First-principles data

Formula, Symmetry, Case, Theory, Remark, Result, experiment
ordered Sn₀.₅Ge₀.₅Te, Pmn2₁, "(010) biaxial strain, ε∥ = +1.6%, ε⊥ = 0", optB88-vdW, -, calculated VBM–CBM gap 0.5 eV, -
MgCdHgSe₃, P3m1, "(112̄0) biaxial strain, ε = +0.8%", DFT (PBEsol), -, atomic volume 28 A^3/atom, -
GaInO₃, R32, "under uniaxial strain of +1.5% in the [0001] direction, other dimensions fixed", MACE-MPA-0+D3(BJ) (machine-learned potential), -, "energy relative to the unstrained structure 2.036 meV per atom; uniaxial stress (+ tensile, − compressive) 3.816 GPa", -
CrNbO₄, Imm2, -, DFT (PBE), -, atomic volume 18 A^3/atom, -
hexagonal diamond Si, P6₃/mmc, -, DFT (PBEsol), -, polycrystalline longitudinal sound velocity 8.668 km s⁻¹; transverse wave speed cT in a polycrystalline solid 5.108 km s⁻¹; Debye temperature from elastic wave velocities 620.3 K, "Si (Fd-3m): longitudinal speed of sound = 8.47 km/s, transverse speed of sound = 5.35 km/s (298 K, isotropic average from elastic moduli); Si (phase not stated): Debye temperature = 645 K (low temperature limit)"
cubic perovskite SrZrO₃, -, -, WC, doubtful, orientationally averaged effective hole mass (harmonic average) 1.223 m0, -
Li₄ZrS₃O, Cmc2₁, "ε_[100] = -0.8%, uniaxial", PET-MAD-S 1.6 (machine-learned potential), -, "energy relative to the unstrained structure 0.197 meV per atom; uniaxial stress (+ tensile, − compressive) -0.440 GPa", -
ordered Mg₀.₅Zn₀.₅O, P3m1, "P3m1-ordered, unlike-pair fraction 17%", SevenNet-0 (machine-learned potential), -, atomic volume 12 A^3/atom, -
LaBiAl₂O₆, P4/nbm, -, HSE06@PBE, -, calculated VBM–CBM gap 4.2 eV, -
LiGaNCl, R3m, lattice fixed to that of LiInNCl, PBE+D3(BJ), without LO-TO splitting, highest phonon wavenumber at q = 0 (without LO–TO splitting) 434 cm^-1, -
RbCuMnS₂, I4̄m2, -, vdW-DF-cx, -, orientationally averaged effective hole mass (harmonic average) 1.151 m0; largest local magnetic moment (spin contribution) 3.724 μB, -
CdGeAs2, Amm2, -1% biaxial strain in the (001) plane, DFT (PBE), -, density of electronic states g(E) within roughly 0.4 eV on either side of the Fermi level 0.280 states/eV per atom; energy relative to the unstrained structure 0.995 meV per atom; average in-plane stress (tensile positive) -0.567 GPa, -